Calculated properties

- V3Se7 (#12): DFT-PBE ΔH_f -0.61 eV/atom
- Y2C6Te3 (#164): r2SCAN+rVV10 ΔH_f -0.72 eV/atom
- KHgBO3 (#15): DFT-PBEsol ΔH_f -1.60 eV/atom
- Cr3SeCl7 (#156): r2SCAN+rVV10 ΔH_f -1.47 eV/atom
- CuCd2ScTe4 (#160): DFT-r2SCAN ΔH_f -0.69 eV/atom
- Na6MgSi8 (#205): DFT-r2SCAN ΔH_f 0.00 eV/atom
- NbPSe3 (#148): r2SCAN+rVV10 ΔH_f -0.39 eV/atom
- K2Mg5Pb3 (#139): DFT-r2SCAN ΔH_f -0.23 eV/atom
- TlNbS3 (#36): DFT-r2SCAN ΔH_f -0.88 eV/atom
- AgGe3SbTe5 (#160): r2SCAN+rVV10 ΔH_f -0.05 eV/atom
- La3Fe2Ta2O12 (#1): DFT-PBE ΔH_f -2.71 eV/atom
- ScMnCo2 (#156): DFT-r2SCAN ΔH_f -0.22 eV/atom